formula & space group & system & theory & remark & result \\
\hline
fluorine atom adsorbed on the (0001) surface of ruthenium & - & F coverage 5.2 atoms/nm² (3 per cell), most weakly bound adatom at its most stable site, the rest staying adsorbed & rev-vdW-DF2 & - & height of F above the clean surface's top atoms 1.66 Å; distance from F to the nearest Ru 2.27 Å; distance from F to the nearest other F of the layer 4.69 Å; Bader charge of F -0.64 e \\
argutite (GeO₂) & - & F substitutional on O next to an As substitutional on Ge (FO–AsGe), charge +1, spin 1/2, about Cs symmetry, nucleus: O with 2 Ge at 1.88 to 1.89 Å and 1 As at 1.93 Å, 1.93 Å from the atom with the most spin, mean of 2 alike & HSE & this charge is never the stable one & isotropic ¹⁷O hyperfine coupling a -116 MHz; axial ¹⁷O hyperfine coupling b (A∥ = a + 2b) -15.8 MHz; quadrupole coupling eQVzz/h of ¹⁷O 8.22 MHz; field-gradient asymmetry η 0.30; net spin on the atom (in its Voronoi cell) 0.098 electrons; net s spin on the atom (in its PAW sphere) 0.013 electrons \\
hydroxylated α-Al2O3(1-102), with 4.1 terminal OH and 4.1 bridging OH per nm², after replacing 8.2 OH per nm² by F & - & in-plane supercell area: 1.22 nm2 & r2SCAN+rVV10 & a rebuilt layer, which a real surface needn't reach; the starting surface has a lower form & mean Bader charge before the modification (lifted surface Al bonded to 3 F of the added atoms) 2.58 e; mean Bader charge after the modification (lifted surface Al bonded to 3 F of the added atoms) 2.61 e; mean length of the intact back bonds to O before the modification (lifted surface Al bonded to 3 F of the added atoms) 1.932 Å; mean length of the intact back bonds to O after the modification (lifted surface Al bonded to 3 F of the added atoms) 1.737 Å \\
an extra Au atom in amorphous Pd80Si20 & - & relaxed from the largest voids, mean over sites & PBEsol on r2SCAN geometries & not checked against measurements; a learned potential made the glass & solution energy (against bulk Au) 0.70 eV \\
InP & F-43m & Cu on In's site at the P core of the perfect 60° dislocation, Burgers vector 1/2⟨110⟩, line along ⟨110⟩, glide plane (111), core structure: glide set, with a 5/7 ring and a single period, one defect per 16.7 Å of line & HSE06 on r2SCAN geometries & not checked against measurements & most stable charge state (at the core, Fermi level 63% of the way up the gap) 2 e; most stable charge state (in the bulk, Fermi level 63% of the way up the gap) -2 e; transition level above the bulk valence band (0/-1, in the bulk) 0.21 eV; transition level above the bulk valence band (-1/-2, in the bulk) 0.65 eV \\
reaction 4 Ru(Me-amd)2(CO)2(g) + 3 SiCl4(g) + 10 H2(g) → Ru4Si3(s) + 8 CH3NCCH2(g) + 4 C2H4(g) + 8 CO(g) + 12 HCl(g) + 8 NH3(g) & - & Me-amd: N,N'-dimethylacetamidinate & r2SCAN+rVV10//rev-vdW-DF2 & this method missed its lab check, putting depositions too far uphill & electronic reaction energy 26.38 eV; reaction free energy with each gas at 1 bar (200 °C) 7.69 eV; reaction free energy with each gas at 1 bar (300 °C) 4.01 eV; reaction free energy with each gas at 1 bar (400 °C) 0.37 eV \\
aqueous-phase scission by H₃PO₄ of the phosphorus–oxygen bond in PO(OH)₂-OPO(OH)₂ (a cluster representing phosphorus-doped silica glass) & - & 3 further explicit waters, etchant at 1 mol/L, a second alternative to the lowest path found, dissociative path & LC-ωPBE-D3(BJ)/SMD//B3LYP-D4 & this method missed its lab check; rough, as a constrained structure stands in for a saddle & Gibbs energy barrier at 25 °C (largest rise from the reactants or any minimum reached first) 137.9 kJ/mol \\
perovskite KNbO3 & - & (111) film at +2% biaxial strain, space group Cm & DFT-LDA & not checked against measurements & theoretical band gap 2.04 eV \\
bare θ-TaN(0001), ending in Ta & - & ordered monolayer of the thiol C4H10S (R-SH → RS* + ½ H2, R = butyl), 5.38 molecules per nm², 2 per cell & r2SCAN+rVV10 on rev-vdW-DF2 geometries & not checked against measurements; the uncoated surface has a lower, rebuilt form & reaction energy per molecule (from the uncoated surface and the gas, negative if favourable) -3.12 eV \\
Hf-substituted rutile GeO₂ (P42/mnm) ([Hf] = 7.5×10²⁰ cm⁻³, 2.08% of Ge sites) & - & neutral dopants in a periodic supercell, undoped r2SCAN lattice parameters, without SOC & LAK on r2SCAN geometries & not checked against measurements & band velocity relative to the undoped band's (corrected for the array's band folding, conduction band, at the level that one electron per dopant would reach) 0.99; spectral weight kept by the unfolded band (conduction band, at the level that one electron per dopant would reach) 97 %; share of the band on Hf (conduction band, at the level that one electron per dopant would reach) 0.2 %; share of the band on the replaced atom before doping (conduction band, at the level that one electron per dopant would reach) 1.2 % \\
ZrCl₄ on clean sphalerite-structure ZnS(110) & - & molecularly adsorbed at 0.82 per nm² & r2SCAN+rVV10 & - & deformation energy of the surface 0.48 eV; deformation energy of the adsorbate 1.10 eV; interaction energy of the deformed adsorbate and surface -2.94 eV; nonlocal dispersion term of the adsorption energy -0.44 eV; zero-point energy change on adsorption 0.02 eV; highest harmonic wavenumber of the adsorbate 394 cm-1 \\
CHCNH2 adsorbed on Al/Cu-terminated θ-CuAl2(101) & - & - & rev-vdW-DF2 & - & zero-point energy change on adsorption 0.09 eV; net Bader charge on the adsorbate -1.32 e; work function change on adsorption (one adsorbate per 1.41 nm²) -0.43 eV; highest harmonic wavenumber of the adsorbate 3528 cm-1 \\
reaction Al(dmap)I2* → AlI2* + dmap* on Al/Cu-terminated η2-CuAl(001) (axes b < c < a) & - & dmap: 1-dimethylamino-2-propoxide & RPBE//rev-vdW-DF2 & this method puts whole depositions too far uphill & reaction energy (each species adsorbed separately) 0.32 eV \\
the aqueous equilibrium [La(C3H2O4)(H2O)8]⁺ ⇌ [La(C3H2O4)(OH)(H2O)6] + H2O + H⁺ & - & ligand, in any protonation state: malonate & r2SCAN-D4/SMD//B3LYP-D4 with 12 explicit outer waters & the same calculation in ωB97M-V/SMD missed its lab check; the method's mean absolute error on like measurements is 2.6 log units & pKa at 25 °C 10.3 \\
Si₀.₅Ge₀.₅(100)-(2×1) with one Cl per dimer atom & - & etch step (*Ge)(*Si)GeCl2 + Cl(g) → (*Ge)GeCl3 + *Si• (Cl• breaking the Ge-Si back bond, from the Ge side; once the site has reacted with 1 Cl2), at a site where one Ge atom starts bonded to Cl at 2.18, Cl at 2.27, Si at 2.44, Ge at 2.53 Å, 1.22 nm² cell & HSE06-D3(BJ)//r2SCAN+rVV10 with a CCSD(T) cluster correction & this method missed its lab check on barriers; includes the strain of a crowded layer; one random arrangement of the alloy; semilocal DFT tends to lower or remove radicals' barriers; the path was followed in a higher electronic state; the saddle may be that of another motion; without the halogen atom's spin-orbit coupling & transition-state energy (relative to the separated reactants) -0.01 eV \\
4H-SiC & P6₃mc & Si-site vacancy next to a Sc substitutional on Si (VSi–ScSi), both defects at cubic (k) sites of the Si sublattice, net magnetic moment 1 μB when the charge is 0 and 2 μB when it is -1 & DD-r2SCAN & the same atoms are lower as another defect; the spin is unsure; may be a broken-symmetry spin state; from an extrapolated curve; such barriers missed their lab check, and real ones can be far lower & classical capture barrier from the configuration-coordinate curves (hole capture at charge -1) 0.40 eV \\